SrCa$_2$NP (P4/mmm)
functional: HSEsol
calculated electronic band gap: 1.1 eV

TiBi2ScO6 (R3)
functional: GGA-PBEsol
crystallographic density D$_x$: 7.959 g/cm^3
average distance from each atom to its closest neighbor: 2.074 Å
lattice constant a: 5.742 Å
cell parameter along the c axis: 13.30 Å
mean bond length between the Sc site and its 6 nearest neighbours: 2.107 Å

Sc4ZrAg (P4/mmm), +2.4% biaxial strain in the (001) plane, other dimensions held
functional: mBEEF
electronic DOS in a window of about ±0.2 eV centered on the Fermi energy: 1.335 states/eV per atom

AuHg$_2$AlS$_4$ (I$\bar{4}$2m)
functional: r²SCAN
remark: doubtful: the gap is so narrow that the bands may be inverted
electron band mass: 0.07 mₑ